DFT results

Compound	System	Theory	Remark	Band velocity relative to the undoped band's (corrected for the array's band folding, valence band, at the level that one hole per dopant would reach)	Spectral weight kept by the unfolded band (valence band, at the level that one hole per dopant would reach) [%]	Share of the band on Al (valence band, at the level that one hole per dopant would reach) [%]	Share of the band on the replaced atom before doping (valence band, at the level that one hole per dopant would reach) [%]
3C-SiC:Al (F-43m, 0.926% of C sites, [Al] = 4.5×10²⁰ cm⁻³)	periodic array of neutral dopants, at the undoped r2SCAN lattice, no spin-orbit coupling	TASK on r2SCAN geometries	not checked against measurements	0.96	82	0.2	0.7